r2SCAN run on orthorhombic Y₂CoIrAl₄ (space group Amm2) finished: unscreened Drude plasma energy = 3.65 eV, smallest principal value of unscreened ħω_p = 3.07 eV, lowest plasmon energy ħω_pl = 15.42 eV, plasmonic figure of merit −ε′/ε″ at 633 nm = 0.02, solar absorptivity of the opaque material = 44 %, VLT (10 nm film) = 27 %